DFT results

At the DFT code (LDA) level, Al in Ge(001) at +3% strain under I at Δμ = −0.4 eV shows a clearing chemical potential of -0.675 eV, a mean surface stress of -0.194 N/m, a distance to the nearest phase boundary of 0.24 eV and a segregation energy E_seg of -0.198 eV.
At the VASP (PBE) level, Ge in Si(001) under −1% strain exposed to Br at Δμ_Br = −0.9 eV shows a clearing chemical potential of -0.919 eV, a distance to the nearest phase boundary of 0.019 eV and a segregation energy E_seg of -0.454 eV.